First-principles data

With r2SCAN, we obtain for Ge2TeS (P21/m) a band centre from the valence band top (filled shells, Te 5p) of -2.97 eV, an electrons per atom (filled shells, S 3p) of 4.5 and a band centre from the valence band top (filled shells, S 3p) of -3.76 eV. Calculations on triclinic CsHg₂PuCl₈ (cesium mercury plutonium chloride) (P1̄) with r2SCAN+rVV10 yield a mean electron mass of 6.00 electron masses. Calculations on YPd4In3 (P4/mmm) with r2SCAN (remark: metallic, and in good metals electrons carry most of the heat) yield a bulk over shear modulus of 3.27, a longitudinal sound speed of 4.19 km/s, a transverse sound speed of 1.95 km/s, a mean sound speed of 2.20 km/s, a Debye temperature of 248 K and a minimum lattice thermal conductivity of 0.65 W/(m K). With r2SCAN, we obtain for FeRh4IrPt2 (P2/m) a mean Bader charge (Fe) of 0.79 e, a mean Bader charge (Rh) of -0.02 e, a mean Bader charge (Ir) of -0.34 e and a mean Bader charge (Pt) of -0.17 e. Calculations on monoclinic Cs₃Bi₇Se₁₂ (cesium bismuth selenide) (Cm) with r2SCAN shifted to the HSE06 gap + spin-orbit coupling yield a calculated onset above band gap of 0.21 eV, an onset of direct absorption at 10 per μm of 1.62 eV, a direct absorption at 589 nm of 38 per μm and an efficiency of an ideal solar cell 0.5 μm thick by direct absorption of 15.7 %. Calculations on trigonal Na₃AlV₂O₈ (sodium aluminum vanadium oxide) (P3̄m1) with r2SCAN yield a mean Bader basin volume (Na) of 8.6 Å³, a mean Bader basin volume (Al) of 3.2 Å³, a mean Bader basin volume (V) of 7.3 Å³ and a mean Bader basin volume (O) of 15.6 Å³. Calculations on trigonal CsCaPuBr₆ (cesium calcium plutonium bromide) (P3̄1c) with r2SCAN+rVV10 yield a site moments (Pu) of 4.80 μB. Calculations on Au2SbSe (Cm) with r2SCAN yield an electrons per atom (filled shells, Se 4p) of 4.5 and a band centre from the Fermi level (filled shells, Se 4p) of -3.28 eV. Calculations on monoclinic Mg-Pt-Sn compound Mg₄PtSn (C2/c) with r2SCAN yield a unscreened plasma energy of free electrons of 3.72 eV, a least unscreened plasma energy over polarisations of 3.25 eV, a lowest plasmon of 11.51 eV, a plasmonic quality −ε1/ε2 at 633 nm of 0.38, a sunlight absorbed by an opaque piece of 35 % and a daylight through a 10 nm film of 20 %. With r2SCAN+rVV10, we obtain for Sr5RhCl5 (C2/m) an electron mass (at 24° from the normal to the ab plane) of 2.0 m_e, an electron mass (along b) of 3.0 m_e and an electron mass (at 3° from [10−1]) of 3.1 m_e. With r2SCAN, we obtain for orthorhombic SrBeTh₂N₄ (strontium beryllium thorium nitride) (Cmcm) a nearest neighbours (Be–N) of 1.63 Å, a nearest neighbours (Th–N) of 2.30 Å and a nearest neighbours (Sr–N) of 2.72 Å. Calculations on triclinic C₁₀H₄Cl₅NO₂S (P1̄) with r2SCAN+rVV10 yield a hole mass (at 8° from [10−1]) of 2.9 m_e, a hole mass (at 25° from [1−11]) of 11 m_e and a hole mass (at 20° from [111]) of 27 m_e. Calculations on C7H5CdN3S2 (P21/c) with r2SCAN+rVV10 yield a bulk modulus of 16 GPa. Calculations on CuNi2F6 (C2/m) with r2SCAN+U yield an energy above hull of 75 meV/atom and a density of 4.81 g/cm³. Calculations on trigonal ZnNiCoF₆ (zinc nickel cobalt fluoride) (P3̄1c) with r2SCAN+U yield an electron mass (in the ab plane) of 9.1 m_e and an electron mass (along c) of 11 m_e. With r2SCAN, we obtain for monoclinic PbPdF₅ (lead palladium fluoride) (C2/c) a hole mass (along c) of 0.30 m_e and a hole mass (normal to the bc plane) of 48 m_e. With r2SCAN, we obtain for the Mössbauer hyperfine parameters of 193Ir in orthorhombic Mg-Ir-Pd-Ga compound MgIrPdGa (Pmmm) an isomer shift against Ir metal (Ir) of -0.75 mm/s. Calculations on monoclinic Ti-Nb-Co compound Ti₃Nb₂Co₂ (C2/m) with r2SCAN yield a mean Bader basin volume (Ti) of 11.6 Å³, a mean Bader basin volume (Nb) of 18.8 Å³ and a mean Bader basin volume (Co) of 17.6 Å³. With r2SCAN+rVV10, we obtain for rhombohedral RbNa₂NpBr₆ (rubidium sodium neptunium bromide) (R3) a net moment of 0.4 μB per atom. With r2SCAN+rVV10, we obtain for cubic BaSr₃Te₄ (barium strontium telluride) (Pm3̄m) an electrons per atom (filled shells, Ba 5p) of 6.0, a band centre from the valence band top (filled shells, Ba 5p) of -12.36 eV, an electrons per atom (filled shells, Te 5s) of 1.8, a band centre from the valence band top (filled shells, Te 5s) of -9.60 eV, an electrons per atom (filled shells, Te 5p) of 5.4 and a band centre from the valence band top (filled shells, Te 5p) of -1.22 eV. Calculations on Cs3CmF6 (P21/c) with r2SCAN yield an other spins edge below the valence band top of 2.60 eV and an other spins edge above the conduction band bottom of 0.12 eV. Calculations on hexagonal Th-Hg compound ThHg₃ (P6₃/mmc) with r2SCAN yield an interband ε2 (0.5 eV) of 75, an interband ε2 (0.75 eV) of 72, an interband ε2 (1 eV) of 57, an interband ε2 (1.25 eV) of 36, an interband ε2 (1.5 eV) of 26 and an interband ε2 (2 eV) of 12. Calculations on Au2InAl2 (P63/mmc) with r2SCAN yield a mean Bader charge (Au) of -2.19 e, a mean Bader charge (In) of 0.69 e and a mean Bader charge (Al) of 1.85 e. With r2SCAN, we obtain for monoclinic BaAcBS₄ (P2₁/m) a mean electron mass of 0.90 electron masses.